DFT results

The F$_{i}$ defect in hexagonal Os (space group P6$_3$/mmc) (most stable site, F next to 4 Os) was studied in r²SCAN, where its vibrational energy ħω of F in the fixed host (lowest of three modes) equals 64 meV, its vibrational energy ħω of F in the fixed host (middle of three modes) equals 64 meV and its vibrational energy ħω of F in the fixed host (highest of three modes) equals 84 meV.